[GGA-PBE] tetragonal GdCo4B4 in P42/nmc, -1.2% uniaxial strain along [110]: density of electronic states g(E) within roughly 0.4 eV on either side of the Fermi level = 0.618 states/eV per atom, degree of spin polarisation around E_F = -0.74 %, largest local spin magnetic moment μ_spin = 6.763 μB, ΔE vs. the undeformed cell = 1.603 meV atom⁻¹, uniaxial normal stress (compression negative) = -4.440 GPa
[GGA-PBEsol] orthorhombic YSc2InN4 in Pmm2, +2% biaxial strain in the (001) plane: electron effective mass = 0.26 m_0
[GGA-PBEsol] orthorhombic ZrW3Si4 in Cmc21: density of electronic states g(E) within roughly 0.4 eV on either side of the Fermi level = 0.583 states/eV per atom
[SCAN] rhombohedral AgCu2Al in R3m: density of electronic states g(E) within roughly 0.2 eV on either side of the Fermi level = 0.261 states/eV per atom